DFT results

hexagonal AlNTi2 (P63/mmc), vacancy-assisted Cr migration, substitutional on the Al site, paired with V_Al
functional: optB86b-vdW on r2SCAN geometries
remark: not checked against measurements; activation energies built on it missed their lab check
in-plane migration barrier, (001) plane: 0.81 eV
E_saddle,max (solute hops) − E_min (solute–vacancy pair): 0.71 eV

orthorhombic RhSi (Pnma), diffusion of interstitial vanadium, lattice parameters b < a < c
functional: RPBE on r2SCAN geometries
remark: not checked against measurements
activation energy for migration in the [010] direction: 0.74 eV
in-plane migration barrier, (100) plane: 0.78 eV
barrier to long-range 3D migration: 1.05 eV
formation energy of the highest transition state for V migration, referenced to bulk V: 3.63 eV

cubic CZr (Fm-3m), diffusion of interstitial Ag
functional: DFT (r2SCAN)
remark: not checked against measurements
barrier to long-range 3D migration: 2.48 eV
formation energy of the highest transition state for Ag migration, referenced to bulk Ag: 9.72 eV
relative energy of the true interstitial configuration, referenced to the most stable configuration with the atom on a host site: 1.55 eV
interstitial migration energy Em along a path that never takes a substitutional site: 0.93 eV

orthorhombic Ni2Si (Pnma), diffusion of interstitial Mg, lattice parameters b < a < c
functional: optB86b-vdW on r2SCAN geometries
remark: not checked against measurements; the whole cell distorts, so it may depend on the cell's size
activation energy for migration in the [010] direction: 1.21 eV
barrier to long-range 3D migration: 1.65 eV
formation energy of the highest transition state for Mg migration, referenced to bulk Mg: 4.84 eV

tetragonal NTi2 (P42/mnm), diffusion of interstitial Pd
functional: optB86b-vdW on r2SCAN geometries
remark: not checked against measurements
activation energy for migration in the [001] direction: 0.53 eV
barrier to long-range 3D migration: 2.42 eV
formation energy of the highest transition state for Pd migration, referenced to bulk Pd: 4.08 eV

N interstitial diffusion within the plane of the Σ5 (310)[001] symmetric tilt GB in CsCl-type RhAl
functional: RPBE
remark: not checked against measurements
migration barrier Em, [001] direction: 0.45 eV
migration barrier Em, [1-30] direction: 2.20 eV
migration barrier along the easiest direction, referenced to bulk: 0.30 eV
migration barrier in the easiest direction minus the bulk's, plus the segregation energy: -2.14 eV

tetragonal Si2W (I4/mmm), native Si interstitial (Si_i)
functional: DFT (PBEsol)
remark: the same calculation in r2SCAN missed its lab check on diffusion in compounds
migration barrier perpendicular to the c axis: 0.40 eV
migration barrier along c: 2.30 eV

zinc-blende InP (F-43m), Sn migration by the interstitial mechanism, path: the lowest for long-range travel, charge 0
functional: hybrid DFT (HSE06)
E_mig: 0.86 eV

diffusion of the Al vacancy along the coincidence interface of RuAl(110) with N-terminated TiN(111), matched at 13:21 surface cells, rotated by 11.3°, TiN strained by 1.7% and -1.2%
functional: DFT (PBEsol)
remark: the same calculation in r2SCAN missed its lab check; an idealized interface; not relaxed in its magnetic state
migration barrier Em, [001] direction: 2.83 eV
migration barrier Em, [1-10] direction: 2.83 eV
migration barrier along the easiest direction, referenced to bulk: 0.15 eV
migration barrier in the easiest direction minus the bulk's, plus the segregation energy: -1.61 eV

TiSi (Pnma), Ir migration by the vacancy mechanism, on Si's site, paired with a vacancy of Si, axes b < c < a
functional: PBEsol on r2SCAN geometries
remark: not checked against measurements; an upper bound; activation energies built on it missed their lab check
activation energy for migration in the [010] direction: 2.76 eV
upper bound on the 3D migration barrier: 3.14 eV
E_saddle,max (solute hops) − E_min (solute–vacancy pair): 2.72 eV

hexagonal CMo (P-6m2), vacancy-assisted Ag migration, substitutional on the Mo site, paired with V_Mo
functional: RPBE on r2SCAN geometries
remark: not checked against measurements; activation energies built on it missed their lab check
in-plane migration barrier, (001) plane: 3.39 eV
upper bound on the 3D migration barrier: 3.56 eV
E_saddle,max (solute hops) − E_min (solute–vacancy pair): 2.49 eV

cubic AlIr (Pm-3m), vacancy-assisted Pt migration, substitutional on the Al site, paired with V_Al
functional: optB86b-vdW on r2SCAN geometries
remark: not checked against measurements; an upper bound; activation energies built on it missed their lab check
barrier to long-range 3D migration: 2.45 eV
E_saddle,max (solute hops) − E_min (solute–vacancy pair): 1.22 eV

cubic Al (Fm-3m), vacancy-assisted Ti migration, substitutional on the Al site, paired with V_Al
functional: PBEsol on r2SCAN geometries
remark: not checked against measurements
barrier to long-range 3D migration: 1.55 eV
E_saddle,max (solute hops) − E_min (solute–vacancy pair): 1.55 eV
solute–vacancy binding enthalpy at 0 K (positive when the pair is bound): 0.07 eV

tetragonal N2TaTi (I41/amd), diffusion of interstitial Be, ordered phase of the alloy
functional: RPBE on r2SCAN geometries
remark: not checked against measurements
activation energy for migration in the [100] direction: 1.58 eV
barrier to long-range 3D migration: 1.69 eV
formation energy of the highest transition state for Be migration, referenced to bulk Be: 5.25 eV

diffusion of the Mo vacancy along the coincidence interface of tetragonal MoSi2(110) with two sheets of graphene, supercell with 4:13 surface unit cells, rotation angle 13.9°, in-plane strains in graphene of 2.1% and 1.8%
functional: r2SCAN+rVV10
remark: the same calculation in r2SCAN missed its lab check; an idealized interface
migration barrier Em, [-111] direction: 2.66 eV
in-plane hopping barrier perpendicular to [-111]: 2.66 eV
migration barrier along the easiest direction, referenced to bulk: -3.29 eV
migration barrier in the easiest direction minus the bulk's, plus the segregation energy: -5.50 eV

diffusion of the pair of substitutional P and a vacancy on Cu sites in bulk θ-CuAl2
functional: DFT (r2SCAN)
remark: not checked against measurements; a path might leave an antisite behind
E_mig: 1.17 eV